Experimentally, Si (Fd-3m) at ambient pressure has a thermal conductivity of 145 W/(m K). We ran PET-OMat-S (machine-learned potential) on monoclinic Si (C2/m) (at 0.5 gigapascals) and found that its Tr(κL)/3 at 300 K is 57.69 W/(m·K) and its average lattice thermal conductivity of the isotopically pure crystal at 300 K is 59.74 W/(m·K). Measurements on ZnS (phase not stated) find a thermal conductivity of 27 W/(m K) (grade ZnS(m)) and a thermal conductivity of 0.26 W/(cm K) (300 K). Measurements on ZnS (wurtzite, P63mc) find a thermal conductivity of 27 W/(m K) (in the basal plane). When wurtzite ZnS (P6₃mc) is calculated with PET-OMat-S (machine-learned potential), the Tr(κL)/3 at 300 K is 32.86 W/(m·K), the lattice thermal conductivity κ⊥ (normal to c) at 300 K is 32.38 W/(m·K), the lattice thermal conductivity parallel to c (300 K) is 33.82 W/(m·K) and the average lattice thermal conductivity of the isotopically pure crystal at 300 K is 36.11 W/(m·K).